DFT-PBEsol run on InGe in P4/mmm finished: V/N = 21.8 Å³ per atom
DFT-r2SCAN run on Cd₂ZnSe₃ in Cc finished: V/N = 26.6 Å³ per atom
DFT-r2SCAN run on Hg2Zn2Se3Te in Cm finished: V/N = 27.4 Å³ per atom
DFT-HSE06 run on Ti₃B₂ in P4/mbm finished: V/N = 11.6 Å³ per atom